First-principles data

Compound, Symmetry, Case, Theory, Remark, Result
cubic ScNi2Ga, "Fm-3m, cubic", r²SCAN geometry, PBEsol + Boltzmann transport with a constant mean free path, the same calculation in r2SCAN missed its lab check, ordinary low-field Hall coefficient R_H at 295 K (negative for electrons) 1.08 ×10⁻¹⁰ m³/C
orthorhombic VCoB3, "Cmcm, orthorhombic", "at the r2SCAN equilibrium geometry, lattice constants ordered c < a < b", LAK + Boltzmann transport with a constant mean free path, the same calculation in r2SCAN missed its lab check; the mean Hall coefficient's sign depends on the scattering that is assumed; so anisotropic that a polycrystal's value can lie far from the mean, "low-field Hall coefficient R_0 for H ∥ a at T = 295 K -1.10 ×10⁻¹⁰ m³/C; ordinary low-field Hall coefficient R_H for B ∥ b at 295 K (negative for electrons) -2.37 ×10⁻¹⁰ m³/C; low-field ordinary Hall coefficient R_H at 295 K for B ∥ c 1.32 ×10⁻¹⁰ m³/C; low-field ordinary Hall constant at 295 K, averaged over field directions (positive if hole-like) -0.714 ×10⁻¹⁰ m³/C"
rhombohedral LiMo6S8, "R-3, rhombohedral", r²SCAN geometry, HSE06 + Boltzmann transport with a constant relaxation time, the same calculation in r2SCAN missed its lab check on Hall coefficients for a constant mean free path, "low-field Hall coefficient R_0 for H ∥ a at T = 295 K 3.30 ×10⁻¹⁰ m³/C; low-field ordinary Hall coefficient R_H at 295 K for B ∥ c 4.11 ×10⁻¹⁰ m³/C; low-field ordinary Hall constant at 295 K, averaged over field directions (positive if hole-like) 3.57 ×10⁻¹⁰ m³/C"
orthorhombic BaIrIn4, "Pmma, orthorhombic", "relaxed using the r2SCAN functional, b the shortest axis and a the longest", PBEsol + Boltzmann transport with a constant mean free path, the same calculation in r2SCAN missed its lab check, "low-field Hall coefficient R_0 for H ∥ a at T = 295 K 8.90 ×10⁻¹⁰ m³/C; ordinary low-field Hall coefficient R_H for B ∥ b at 295 K (negative for electrons) 15.8 ×10⁻¹⁰ m³/C; low-field ordinary Hall coefficient R_H at 295 K for B ∥ c 9.67 ×10⁻¹⁰ m³/C; low-field ordinary Hall constant at 295 K, averaged over field directions (positive if hole-like) 11.5 ×10⁻¹⁰ m³/C"